Computed values

We ran PET-OMAD-S+D3(BJ) (machine-learned potential) on I substituting for Se in WSeTe in P-6m2 (1 in 8) and found that its substitutional energy is 1.2 eV.